rutile TiO2, Cu_{Ti}, charge +2, spin 5/2, about C1 symmetry, nucleus: Cu with 6 O at 1.95 to 1.97 Å, part of the defect and with the most spin | HSE06 (remark: not checked against measurements; a lower, rearranged state exists) | ⁶³Cu quadrupole coupling constant C_Q: 6.55 MHz | η: 0.05
α-Al2O3, Cu_{i}, charge +2, spin 1/2, about Ci symmetry, nucleus: Cu with 6 O at 1.93 to 2.06 Å and 2 Al at 2.25 Å, part of the defect and with the most spin | DD-PBE0 on HSE06 geometries (remark: not checked against measurements) | ⁶³Cu quadrupole coupling constant C_Q: 134 MHz